Computed values

We ran HSE06-D3(BJ)//r²SCAN+rVV10 on the reaction 2 Bi (top layer) → Bi2(g) + a dimer vacancy (desorption of a group V dimer) at the two atoms of one dimer (bare Bi and bare Bi) on clean Si(001)-2×1, strained by +3.0% in its plane, with its top layer of Bi (2.51 nm² cell) (remark: not checked against measurements; for the first to leave a perfect terrace) and found that its reaction energy (to the separated products) is 5.85 eV.
When (cyclopentadienyl)tris(dimethylamido)hafnium adsorbed on a full inhibitor layer of aniline (bound by aniline → C6H6N* + ½ H2; 1.9 per nm²), less one molecule per cell, on bare Ru(0001) (1.57 nm² cell) is calculated with transition-state theory on optB88-vdW//r²SCAN+rVV10 (remark: not checked against measurements; with estimated vibrations), the Arrhenius activation energy of molecular desorption (250 °C) is 1.94 eV, the log10 of the rate constant of molecular desorption in s⁻¹ (150 °C) is 0.7, the log10 of the rate constant of molecular desorption in s⁻¹ (250 °C) is 5.2 and the log10 of the rate constant of molecular desorption in s⁻¹ (350 °C) is 8.2.
When thermally driven Mo ALD on the Mo(110) substrate with dicarbonyl(cyclopentadienyl)nitrosylmolybdenum dosed first, CH3CH2I second and H2 third (doses: 10 Pa for 2 s then 100 Pa for 10 s then 100 Pa for 10 s, with 5 s purges) is calculated with a mean-field microkinetic model on rev-vdW-DF2 (worse than guessing on published processes) (remark: this model missed its lab check; the model has no sink for the precursor's carbon, so any that stays limits growth; no growth of Mo, with solid MoC favoured; that may be false, as this functional puts deposition too far uphill; not yet steady), the net Mo growth per cycle (400 °C) is 0.026 atoms/nm².
When N on Ga's site in wurtzite GaN [P63mc] (in its lowest form at each charge) is calculated with DD-r²SCAN (remark: not checked against measurements), the lowest principal value of the elastic dipole (positive if it expands the crystal) (charge +1, Fermi level at the valence band top) is -15.2 eV, the middle principal value of the elastic dipole (positive if it expands the crystal) (charge +1, Fermi level at the valence band top) is -15.2 eV and the highest principal value of the elastic dipole (positive if it expands the crystal) (charge +1, Fermi level at the valence band top) is 0.2 eV.
When the reaction O-H* + Ru(tmm)(CO)3 → O-Ru(CO)3(tmm·H)* (Ru(tmm)(CO)3 = tricarbonyl(trimethylenemethane)ruthenium) at a full inhibitor layer of (dimethylamino)dimethyl(octyl)silane (bound by SiMe2(nOct)(NMe2) + H* → SiC10H23* + C2H7N; 0.7 per nm²) on methylated a-SiO2 slab modeling SiOCH, bearing 2.8 Si-CH3 groups and 1.4 OH groups per nm² (surface cell area 1.45 nm²) is calculated with r²SCAN+rVV10 (remark: not checked against measurements; one patch of a glass that a learned potential made; the slab may have a lower form), the transition-state energy (relative to the separated reactants) is 2.09 eV, the activation barrier (from the adsorbed state) is 2.61 eV, the shift of the transition-state energy by the inhibitor (inhibited less uninhibited surface, each at its best site) is 1.63 eV and the reaction energy (from the separated reactants to the adsorbed products) is 1.26 eV.
When (cyclopentadienyl)tris(dimethylamido)hafnium adsorbed on a full inhibitor layer of CF3COOH (bound by CF3COOH + NH2* → C2O2F3* + NH3; 3.4 per nm²) on a-Si3N4 surface bearing 4.3 NH2 groups and 4.3 NH groups per nm² (surface cell area 1.16 nm²) is calculated with transition-state theory on ωB97M-V//r²SCAN+rVV10 (remark: not checked against measurements; one patch of a glass that a learned potential made; the slab has a lower form; with estimated vibrations), the Arrhenius activation energy of molecular desorption (250 °C) is 0.79 eV, the log10 of the rate constant of molecular desorption in s⁻¹ (150 °C) is 9.7, the log10 of the rate constant of molecular desorption in s⁻¹ (250 °C) is 11.5 and the log10 of the rate constant of molecular desorption in s⁻¹ (350 °C) is 12.7.
We ran HSE06 on r²SCAN geometries on an In atom (bonded to 6 O at 2.03 to 2.47 Å) in amorphous In-Zn oxide (In:Zn = 5:1) (defect-free, quenched sample 1) (remark: such values missed their lab check, which had only other elements; a learned potential made the glass) and found that its quadrupole coupling C_Q of ¹¹⁵In is -302 MHz.
We ran HSE06 ΔSCF on r²SCAN geometries on Ta on Si's site in 4H-SiC [P63mc] (4H polytype, charge +1, on the Si site with 4 C at 1.88 to 1.89 Å, atom: Si with 4 C at 1.88 to 1.90 Å, 3.2 Å from the defect) (remark: such values missed their lab check; the frozen core may make Si's shifts 10 to 20% too large) and found that its core-level Si 2p binding-energy shift (relative to the same site in the perfect crystal) is 0.48 eV and its core-level Si 2p binding-energy shift (relative to the mean over Si's sites in the perfect crystal) is 0.50 eV.
We ran DFT (r2SCAN) on antipolar orthorhombic Hf0.5Zr0.5O2 (Pbca) with 6.25 cat.% Gd, 3.12 cat.% Si and charge-compensating oxygen vacancies (1.56% of O sites) (cell and ions relaxed to zero stress, single Zr15Hf14Gd2SiO63 SQS cell) (remark: not checked against measurements) and found that its shortest edge of the pseudocubic cell is 5.057 Å, its middle edge of the pseudocubic cell is 5.110 Å and its longest edge of the pseudocubic cell is 5.252 Å.
We ran harmonic transition-state theory on rev-vdW-DF2 on AlH(CH3)Cl(ads) → AlHCl(ads) + CH3(ads) on Al-terminated theta-CuAl2(001) (remark: this method missed its lab check on barriers) and found that its log10 of the forward rate constant in s⁻¹ (200 °C) is 6.1, its log10 of the forward rate constant in s⁻¹ (300 °C) is 7.2, its log10 of the forward rate constant in s⁻¹ (400 °C) is 7.9, its log10 of the backward rate constant in s⁻¹ (300 °C, per site at unit coverages) is 8.9 and its log10 of the reaction probability per collision from the gas (300 °C) is 0.0.
We ran transition-state theory on optB88-vdW//r²SCAN+rVV10 on the reaction MoF6 → MoF5* + F* on non-crystalline Al2O3 with an areal fluorine density of 7.2 atoms nm⁻² (1.11 nm² periodic slab, gas held at 10 Pa) (remark: r2SCAN+rVV10 missed its lab check on sticking probabilities; a lower, reacted state exists; includes a rearrangement of the surface; one patch of a glass that a learned potential made; the slab has a lower form) and found that its log10 of the forward rate per site in s⁻¹, ignoring the reverse reaction (250 °C) is 4.2.
When the vacancy-O pair (V_Si–O_N) in sinoite (Si2N2O) (charge -2, spin 1/2, about C1 symmetry, nucleus: Si with 1 O at 1.63 Å and 3 N at 1.66 to 1.73 Å, 1.66 Å from the atom with the most spin) is calculated with hybrid DFT (HSE06) (remark: the isotropic part lacks core polarization), the isotropic ²⁹Si hyperfine coupling a is 25.7 MHz and the axial ²⁹Si hyperfine coupling b (A∥ = a + 2b) is -1.82 MHz.